compound, case, functional, remark, thermochemical reaction threshold ΔE(0 K) [eV]
the gas-phase dissociative ionization e⁻ + ZnEt2(NCMe) → ZnEt(NCMe)⁺ + C2H5 + 2 e⁻, NCMe: acetonitrile, r2SCAN-D4//ωB97X-D3(BJ), not checked against measurements, 7.41
gas-phase dissociative ionization e⁻ + ZrCp(OH)2 → ZrCp(OH)⁺ + OH + 2 e⁻, -, r2SCAN-D4//ωB97X-D3(BJ), not checked against measurements, 11.23
the gas-phase dissociative ionization e⁻ + IrCp(CO)(NH3) → Ir(CO)(NH3) + Cp⁺ + 2 e⁻, -, r2SCAN-D4//ωB97X-D3(BJ), not checked against measurements, 11.04
gas-phase dissociative electron attachment e⁻ + TiCl(OEt) → TiCl + OEt⁻, -, CCSD(T)//ωB97X-D3(BJ), not checked against measurements, 3.47
gas-phase dissociative electron attachment e⁻ + SiEtF3 → SiF3 + C2H5⁻, -, PBE0-D3(BJ)//ωB97X-D3(BJ), not checked against measurements, 4.39
dissociative electron capture by gaseous CoOCl₂ to give CoCl₂⁻ and atomic oxygen, -, PBE0-D3(BJ)//ωB97X-D3(BJ), not checked against measurements, -0.76
the gas-phase dissociative ionization e⁻ + Zr(NH2)2(NMe2) → Zr(NH2)2⁺ + NMe2 + 2 e⁻, -, r2SCAN-D4//ωB97X-D3(BJ), not checked against measurements, 9.81
gas-phase ion-pair formation e⁻ + TiCl2(NMe2)2 → TiCl(NMe2)2⁺ + Cl⁻ + e⁻, -, PBE0-D3(BJ)//ωB97X-D3(BJ), not checked against measurements, 7.46
the gas-phase dissociative electron attachment e⁻ + InClI → InI⁻ + Cl, -, PBE0-D3(BJ)//ωB97X-D3(BJ), not checked against measurements, 1.36
polar dissociation of an isolated GeH₂FCl molecule to GeH₂F⁺ and Cl⁻ by electron impact, -, CCSD(T)//ωB97X-D3(BJ), not checked against measurements, 8.92
the gas-phase ion-pair formation e⁻ + Fe(CO)4(CNMe) → Fe(CO)4⁺ + CNMe⁻ (as loosely held pieces) + e⁻, CNMe: methyl isocyanide, B2GP-PLYP-D3(BJ)//ωB97X-D3(BJ), not checked against measurements; the double hybrid and the other functionals disagree; a ground state's spin is unsure, 11.32
gas-phase dissociative ionization e⁻ + Cu(hfac)(vtms) → Cu(hfac)⁺ + SiMe3(vinyl) + 2 e⁻, "hfac: hexafluoroacetylacetonato, vtms: vinyltrimethylsilane", PBE0-D3(BJ)//ωB97X-D3(BJ), not checked against measurements; the double hybrid and the other functionals disagree, 10.54
the gas-phase dissociative ionization e⁻ + SeHF → SeF⁺ + H + 2 e⁻, -, PBE0-D3(BJ)//ωB97X-D3(BJ), not checked against measurements, 12.76
gas-phase electron-impact dissociative ionization e + WBr₂ → WBr⁺ + Br + 2e, -, CCSD(T)//ωB97X-D3(BJ), not checked against measurements, 11.65
dissociative electron capture by gaseous PS₂ to give PS + S⁻, -, PBE0-D3(BJ)//ωB97X-D3(BJ), not checked against measurements, 1.28
polar dissociation of an isolated Si(O)HBr molecule to SiHBr⁺ and O⁻ by electron impact, -, B2GP-PLYP-D3(BJ)//ωB97X-D3(BJ), not checked against measurements, 13.53
the gas-phase dissociative electron attachment e⁻ + MoSCl → MoCl + S⁻, -, B2GP-PLYP-D3(BJ)//ωB97X-D3(BJ), not checked against measurements, 2.49
dissociative electron capture by gaseous AsHI to give AsI⁻ and atomic hydrogen, -, r2SCAN-D4//ωB97X-D3(BJ), not checked against measurements, 1.30
the gas-phase dissociative ionization e⁻ + MnBr → Mn + Br⁺ + 2 e⁻, -, B2GP-PLYP-D3(BJ)//ωB97X-D3(BJ), "not checked against measurements; includes a large, rough spin-orbit shift", 14.52
fragmentation of gaseous Zn(O₂CH)₂ into Zn(O₂CH) and O₂CH⁻ upon electron capture, -, CCSD(T)//ωB97X-D3(BJ), not checked against measurements, 1.24
gas-phase reaction e + MoCl₄(OH) → MoCl₃(OH) + Cl⁺ + 2e, -, ωB97M-V//ωB97X-D3(BJ), not checked against measurements, 15.06
gas-phase dissociative ionization e⁻ + PtMe(cod) → Pt(cod)⁺ + CH3 + 2 e⁻, "cod: 1,5-cyclooctadiene", r2SCAN-D4//ωB97X-D3(BJ), not checked against measurements, 8.59
gas-phase reaction e + SF₅Br → SF₅ + Br⁺ + 2e, -, B2GP-PLYP-D3(BJ)//ωB97X-D3(BJ), not checked against measurements, 13.44
gas-phase dissociative electron attachment e⁻ + B(iPr)Cl2 → BCl2 + iPr⁻, -, CCSD(T)//ωB97X-D3(BJ), not checked against measurements, 4.47